First-principles data

At the r2SCAN+rVV10 level, Cl$_6$CsK [P2/m] shows a Bader partial charge averaged over Cs sites of 0.88 e, a Bader partial charge averaged over K sites of 0.89 e and a Bader partial charge averaged over Cl sites of -0.30 e.
At the DFT-r2SCAN level, Nb2PtN [Cmcm] shows a Bader partial charge averaged over Nb sites of 1.43 e, a Bader partial charge averaged over Pt sites of -1.14 e and a Bader partial charge averaged over N sites of -1.73 e.
According to DFT-r2SCAN, RbSe$_8$Ti$_5$ [C2/m] has a Bader partial charge averaged over Rb sites of 0.83 e, a Bader partial charge averaged over Ti sites of 1.59 e and a Bader partial charge averaged over Se sites of -1.10 e.
According to DFT-r2SCAN, antiperovskite CCe$_3$In has a Bader partial charge averaged over Ce sites of 1.25 e, a Bader partial charge averaged over In sites of -1.81 e and a Bader partial charge averaged over C sites of -1.93 e.
At the DFT-r2SCAN level, Ba$_3$Ga$_4$Pd$_4$ [I$\bar{4}$3m] shows a Bader partial charge averaged over Ba sites of 1.20 e, a Bader partial charge averaged over Pd sites of -0.83 e and a Bader partial charge averaged over Ga sites of -0.07 e.
According to DFT-r2SCAN, SnPO4 [P21/c] has a Bader partial charge averaged over Sn sites of 2.16 e, a Bader partial charge averaged over P sites of 3.90 e and a Bader partial charge averaged over O sites of -1.51 e.
According to DFT-r2SCAN, Er$_2$Ni$_{12}$P$_7$ [P$\bar{6}$] has a Bader partial charge averaged over Er sites of 1.65 e, a Bader partial charge averaged over Ni sites of 0.10 e and a Bader partial charge averaged over P sites of -0.65 e.
At the DFT-r2SCAN level, CaGaO$_5$Te [C2/c] shows a Bader partial charge averaged over Ca sites of 1.66 e, a Bader partial charge averaged over Ga sites of 1.92 e, a Bader partial charge averaged over Te sites of 2.90 e and a Bader partial charge averaged over O sites of -1.29 e.
According to r2SCAN+U+rVV10, Br$_8$CdFe$_2$ [C2/m] has a Bader partial charge averaged over Cd sites of 1.09 e, a Bader partial charge averaged over Fe sites of 1.41 e and a Bader partial charge averaged over Br sites of -0.49 e.
At the DFT-r2SCAN level, Ag$_2$Ga$_2$Sr [P4/nmm] shows a Bader partial charge averaged over Sr sites of 1.41 e, a Bader partial charge averaged over Ag sites of -0.64 e and a Bader partial charge averaged over Ga sites of -0.06 e.
According to r2SCAN+rVV10, F$_4$OTc [P6$_3$/m] has a Bader partial charge averaged over Tc sites of 2.77 e, a Bader partial charge averaged over O sites of -0.50 e and a Bader partial charge averaged over F sites of -0.57 e.
At the DFT-r2SCAN level, CuPt-ordered GaInP$_2$ [R3m] shows a Bader partial charge averaged over In sites of 0.95 e, a Bader partial charge averaged over Ga sites of 0.92 e and a Bader partial charge averaged over P sites of -0.93 e.
At the DFT-r2SCAN level, BaFeGe$_2$ [C2/m] shows a Bader partial charge averaged over Ba sites of 1.22 e, a Bader partial charge averaged over Fe sites of 0.22 e and a Bader partial charge averaged over Ge sites of -0.72 e.
According to r2SCAN+U, Sr2RhPuO6 [P21/c] has a Bader partial charge averaged over Sr sites of 1.62 e, a Bader partial charge averaged over Rh sites of 1.43 e, a Bader partial charge averaged over Pu sites of 2.47 e and a Bader partial charge averaged over O sites of -1.19 e.
At the DFT-r2SCAN level, double perovskite LiO$_6$OsPr$_2$ shows a Bader partial charge averaged over Li sites of 0.91 e, a Bader partial charge averaged over Pr sites of 2.23 e, a Bader partial charge averaged over Os sites of 2.25 e and a Bader partial charge averaged over O sites of -1.27 e.
According to r2SCAN+rVV10, Al$_2$CuITe$_3$ [Cm] has a Bader partial charge averaged over Cu sites of 0.25 e, a Bader partial charge averaged over Al sites of 2.00 e, a Bader partial charge averaged over Te sites of -1.20 e and a Bader partial charge averaged over I sites of -0.66 e.